First-principles data

At the r2SCAN+rVV10 level, Hf0.72Y0.17Zr0.11O1.915 glass (remark: a learned potential made the glass) shows a density of 8.476 g/cm³, a Young's modulus of 144 GPa, a mean coordination of the cations of 6.58, a mean bond length of 2.153 Å and a formation energy of -3.76 eV/atom.

According to r2SCAN with HSE06's shift, amorphous Sb40Se48Te12 (remark: a learned potential made the glass) has a refractive index at 1550 nm of 3.587.

According to DFT (r2SCAN), amorphous Si77Al23 oxynitride with 51% N (remark: a learned potential made the glass) has a static dielectric constant of 7.64.

At the a learned potential level, Ge0.4Te0.492Se0.108 glass shows a density of 5.196 g/cm³, a number density of 31.18 atoms/nm³ and a mean coordination of 2.897.